First-principles data

trigonal Ba3Ti2MoO9 in P-3m1, neutral O vacancy (next to 1 Mo and 1 Ti), 30-atom cell
functional: r2SCAN+rVV10
electronic DOS in a window of about ±0.4 eV centered on the Fermi energy: 0.351 states/eV per atom

tetragonal KCu4S3 in P4/mmm, neutral interstitial S, 32-atom cell, from the pure elements
functional: PET-MAD-S 1.6 (machine-learned potential)
ΔEf: 1.24 eV

tetragonal SrCuPtGe2 in I-4m2, Bi replacing Ge, 1 in 10
functional: optB88-vdW
electronic DOS in a window of about ±0.4 eV centered on the Fermi energy: 0.413 states/eV per atom

monoclinic SnSi4C5 in Cm, B replacing C (site 2 of 5), 1 in 15
functional: r2SCAN meta-GGA
cell length a: 10.57 Å
unit-cell parameter b: 3.171 Å
c-axis lattice parameter: 7.832 Å
average distance from the dopant site to its 4 nearest neighbors: 2.008 Å
relative change in volume per atom: 1.369 %

tetragonal HfTiCo2Cu2Al2 in P-4m2, neutral Hf vacancy, 32-atom cell, from the pure elements
functional: PET-OMat-S (machine-learned potential)
ΔEf: 1.65 eV

rhombohedral Sc2TeSe in R-3m, (11-20) surface plane, 13.8 Å film
functional: HSE06 hybrid DFT
vacuum work function: 3.09 eV

rhombohedral Ga2S2Te in R-3m
functional: r2SCAN+D4
electronic DOS in a window of about ±0.2 eV centered on the Fermi energy: 0.218 states/eV per atom

monoclinic WNi3Pt3Cu5 in Cm
functional: r2SCAN meta-GGA
volumetric mass density: 13.82 g cm⁻³
⟨dNN⟩: 2.532 Å
cell length a: 11.31 Å
unit-cell parameter b: 3.743 Å
c-axis lattice parameter: 7.170 Å
conventional-cell β: 90.77 °

orthorhombic BaZnInGa2 in Imm2
functional: DFT (PBEsol)
volume: 23.0 Å^3/atom

orthorhombic Ca5Cu2In in Fmmm, neutral In vacancy, 32-atom cell, from the pure elements
functional: r2SCAN+SOC
remark: doubtful: it includes the strain energy of another functional's geometry
ΔEf: 2.04 eV

tetragonal CaY4Rh5 in P4/mmm, (110) surface plane, 9.6 Å film
functional: HSE12s
electronic DOS in a window of about ±0.2 eV centered on the Fermi energy: 0.451 states/eV per atom

orthorhombic MgRh2Si in Cmcm
functional: r2SCAN+rVV10
electronic DOS in a window of about ±0.2 eV centered on the Fermi energy: 0.460 states/eV per atom